DFT results

Formula & Case & Theory & Remark & Result \\
\hline
O vacancy in a sandwich of amorphous HfO$_2$ between TiN(001) electrodes & 2.2 Å from the outermost atomic plane of the electrode at interface 2, coordinated by 3 Hf and 1 Ti, 8.6×10¹³ cm⁻² & GGA-PBEsol & one site in one model; the defect moves or rebonds away from this site & Bader electron transfer from the defect to the electrode 1.01 \\
substitutional N at the O site in an amorphous HfO$_2$ stack between TaN(001) electrodes with 4.8 extra O/nm² & 2.1 Å from the outermost atomic plane of the electrode at interface 1, coordinated by 2 Hf and 1 Ta, 8.0×10¹³ cm⁻² & GGA-PBEsol & one site in one model & Bader electron transfer from the defect to the electrode -0.29; Q$_{Bader}$(N) -1.49 e \\
substitutional Cl at the O site in an amorphous Al$_2$O$_3$ stack between Mo(110) electrodes with 6.2 extra O/nm² & 1.5 Å from the outermost atomic plane of the electrode at interface 1, coordinated by 1 Al and 3 Mo, 8.9×10¹³ cm⁻² & GGA-PBEsol & one site in one model & Bader electron transfer from the defect to the electrode 0.45; Q$_{Bader}$(Cl) -0.68 e \\
F on the O site of an amorphous HfO$_2$ film stacked between Pt(111) electrodes & 2.7 Å from the outermost atomic plane of the electrode at interface 1, coordinated by 2 Hf and 1 Pt, 9.9×10¹³ cm⁻² & GGA-PBEsol & one site in one model & Bader electron transfer from the defect to the electrode 0.41; Q$_{Bader}$(F) -0.77 e \\
titanium substituted for hafnium in a stack of orthorhombic Hf$_{0.5}$Zr$_{0.5}$O$_2$ sandwiched between TiN(111) electrodes with 5.6 extra oxygen atoms per square nanometer & 3.0 Å into the orthorhombic Hf$_{0.5}$Zr$_{0.5}$O$_2$ from the electrode's terminating plane at interface 1, site bound to 7 O atoms, 6.3×10¹³/cm² & LAK & one site in one model & Bader electron transfer from the defect to the electrode -0.43; Q$_{Bader}$(Ti) 1.82 e \\
C on O's site in a stack of amorphous HfO2 and amorphous SiO2 between TiN(001) electrodes with 1.7 more O per nm² & site 2.1 Å from the electrode's outer plane (interface 1, amorphous HfO$_2$), 2 Hf + 1 Ti neighbours, 8.6×10¹³ /cm² & r²SCAN & one site in one model & Bader electron transfer from the defect to the electrode -0.60; closest-neighbor bond length of the C atom, to Ti 1.87 Å; Q$_{Bader}$(C) -1.63 e \\
Mo on Hf's site in a stack of monoclinic HfO2(010) between Mo(110) electrodes with 5.6 more O per nm² & interface #1, 3.2 Å from the electrode's outermost atomic layer, in the monoclinic phase of HfO$_2$, CN = 7 (O), 9.4×10¹³/cm² & r²SCAN & one site in one model & Bader electron transfer from the defect to the electrode 0.01; closest-neighbor bond length of the Mo atom, to O 1.98 Å; Q$_{Bader}$(Mo) 2.31 e \\
Cl on O's site in a stack of amorphous Al2O3 between Ru(0001) electrodes & 2.0 Å from the electrode's outer plane at interface 1, at a site bonded to 2 Al + 1 Ru, 10.5×10¹³ per cm² & r²SCAN & one site in one model; the defect moves or rebonds away from this site & Bader electron transfer from the defect to the electrode 0.69; closest-neighbor bond length of the Cl atom, to Ru 2.47 Å; Q$_{Bader}$(Cl) -0.54 e \\